Formula & System & Theory & Remark & Change in adsorption energy relative to the clean surface (positive = weaker binding) [eV] \\
\hline
hydrogen adatom on silicon-precovered ruthenium (0001) (15.7 × 10¹⁴ Si atoms/cm²) & lateral cell area: 1.59 nm² & optB88-vdW//rev-vdW-DF2 & the same calculation in rev-vdW-DF2 missed its lab check on clean surfaces; the search may have missed a lower arrangement of the layer; the clean surface's cell may differ in width & 0.20 \\
HCl* on N-precovered Mo(110), 8.0 N nm⁻² & lateral cell area: 1.12 nm² & RPBE//rev-vdW-DF2 & the same calculation in rev-vdW-DF2 missed its lab check on clean surfaces; an adsorbed state may be short-lived; it binds differently on the clean surface & 0.01 \\
CH3-precovered Ir(111) (7.8 CH3 per nm²) with adsorbed SiH(CH3)3 & lateral cell area: 1.03 nm² & RPBE//rev-vdW-DF2 & the same calculation in rev-vdW-DF2 missed its lab check on clean surfaces; it may split as it lands & -0.17 \\
CO-precovered Rh(111) (9.9 CO per nm²) with adsorbed CH3CHOH & lateral cell area: 1.01 nm² & optB88-vdW//rev-vdW-DF2 & the same calculation in rev-vdW-DF2 missed its lab check on clean surfaces; includes a transfer of charge that depends on the cell, and is probably overstated; it binds differently on the clean surface & -0.09 \\